[r²SCAN] Cl replacing O in the Mo(110) / a-SiO₂ / Mo(110) stack with 1.8 O atoms per nm² in excess, 2.0 Å from the electrode's outer plane at interface 1, at a site bonded to 2 Mo + 1 Si, 8.9×10¹³ per cm² (remark: one site in one model; the defect moves or rebonds away from this site; includes another atom's leaving its site; includes a wider rearrangement of the stack; only its sign was checked against measurements): Δφbn (positive if EWF rises) = 0.12 eV